{"compound": "CaPb2MgO6", "space_group": "R3", "method": "DFT-r2SCAN", "volume [Å³/atom]": 13.2}
{"compound": "CaCd₃Sb₄O₁₄", "space_group": "No. 166", "method": "r2SCAN+rVV10", "volume [Å³/atom]": 12.4}
{"compound": "Sm₆WO₁₂", "space_group": "No. 148", "method": "DFT-HSE06", "volume [Å³/atom]": 14.5}
{"compound": "Ho₃CuGeS₇", "space_group": "No. 173", "method": "DFT-r2SCAN", "volume [Å³/atom]": 20.2}
{"compound": "Cu₂SeS", "space_group": "No. 160", "method": "DFT-r2SCAN", "volume [Å³/atom]": 18.1}
{"compound": "Lu₃V₈SiO₂₄", "space_group": "No. 1", "method": "DFT-HSE06", "volume [Å³/atom]": 11.4}
{"compound": "Ni3Ga2Sn", "space_group": "P-6m2", "method": "DFT-r2SCAN", "volume [Å³/atom]": 15.0}
{"compound": "Cs₃LiMgGaAs₃", "space_group": "No. 39", "method": "HSE06+D3", "volume [Å³/atom]": 27.7}